DFT results

Q: What does rev-vdW-DF2//r2SCAN+rVV10 give for the etch step (*Ge)(*GeH)2Ge(OH) + H2O(g) + NH3(g) → (*GeH)2Ge(OH)2 + *GeH + NH3(g) (H2O breaking the Ge-Ge back bond, with NH3 as the proton's relay) on H-covered Ge(110) with one adatom bound to each topmost Ge (A$_{cell}$ = 1.36 nm²) (remark: not checked against measurements)?
A: The co-adsorption energy of both molecules before reaction (negative if bound) is -0.85 eV, the reaction energy (from the separated reactants to the separated products) is 0.31 eV, the reaction energy (from the separated reactants to the adsorbed products, before desorption) is 0.14 eV and the desorption energy of the gaseous product is 0.17 eV.

Task: estimate the rev-vdW-DF2//r2SCAN+rVV10 result for the etch step (*NH)SiF2(CH3) + HF(g) + H2O(g) → *NH2 + H2O(g) + SiF3(CH3)(g) (HF breaking the last Si-N back bond, with H2O as the proton's relay) on α-cristobalite SiO$_{2}$(101) at a single-silanol coverage of 4.9 groups/nm² (A$_{cell}$ = 1.63 nm²) (remark: not checked against measurements).
Answer: co-adsorption energy of both molecules before reaction (negative if bound) -1.32 eV, reaction energy (from the separated reactants to the separated products) -0.50 eV, reaction energy (from the separated reactants to the separated products, at the best site found) -0.64 eV, reaction energy (from the separated reactants to the adsorbed products, before desorption) -1.25 eV and desorption energy of both gaseous products 0.75 eV

Task: estimate the r2SCAN+rVV10 result for the etch step (*N)SiF3 + HF(g) + NH3(g) → *NH + NH3(g) + SiF4(g) (HF breaking the last Si-N back bond, with NH3 as the proton's relay; once the site has reacted with 2 HF) on amorphous Si3N4 with 4.3 NH2 and 4.3 NH per nm² (at the Si that starts bonded to F at 1.57, F at 1.58, F at 1.59 and N at 1.68 Å, whose 1.68 Å bond breaks, 1.16 nm² cell) (remark: not checked against measurements; one patch of a glass that a learned potential made; one site of one small amorphous model; the reference surface relaxed to a lower form; the surface is metastable, as it has a lower form).
Answer: co-adsorption energy of both molecules before reaction (negative if bound) -1.56 eV